{"compound": "polar orthorhombic (Pca21) Hf0.5Zr0.5O2 with Al on 6.25% of the cation sites and H on 3.12% of the anion sites", "system": "stress-free, one quasi-random Hf15Zr15Al2O62H2 cell", "method": "r2SCAN", "remark": "not checked against measurements", "Hill bulk modulus [GPa]": 202, "Hill shear modulus [GPa]": 99}
{"compound": "polar Pca2₁ phase of HfO2 with 12.5 cat.% Gd and F on 6.25% of anion sites", "system": "zero stress, one Hf28Gd4O60F4 special quasirandom structure (SQS)", "method": "HSE06", "remark": "not checked against measurements", "Hill bulk modulus [GPa]": 210, "Hill shear modulus [GPa]": 105}